Computed values

gamma-InSe (space group R3m), B on Se's site, on the 3a site with 3 In neighbours at a mean 2.65 Å; r²SCAN+rVV10; d_NN(B–In) at q = 0 2.25 angstrom; off-center distance of the B dopant, charge state 0 1.57 angstrom; d_NN(B–In) at q = -1 2.22 angstrom; off-center distance of the B dopant, charge state -1 1.47 angstrom